DFT results

Calculations on interstitial hydrogen in amorphous indium gallium magnesium oxide (In:Ga:Mg = 1:1:1) (154-atom cell, configuration 6) with HISS + transition-state theory with r2SCAN prefactors (remark: a learned potential made the glass; the activation energy is too high, to judge by measurements on In-Ga-Zn oxides) yield an activation energy of the defect diffusion coefficient, charge +1, 100–400 °C of 1.24 eV and a log10 of the diffusion pre-exponential factor D<sub>0</sub> in cm²/s, charge state +1, 100 to 400 °C of -0.9. Calculations on defect complex of an oxygen vacancy and an added hydrogen atom near the a-SiO<sub>2</sub>/a-InGaZnO<sub>4</sub> heterointerface (model 2) (d<sub>int</sub> = 5.7 Å (in a-SiO<sub>2</sub>, from interface #1)) with DFT-r2SCAN (remark: one site in one model; a nearby site is lower; a lower state of another sort isn't counted; not checked against measurements) yield a detachment energy of hydrogen as a free atom, with the charge state staying at 0 of 1.29 eV and an energy required to remove the H atom to a free atom, with the Fermi level at the CBM of amorphous InGaZnO<sub>4</sub> of 2.13 eV.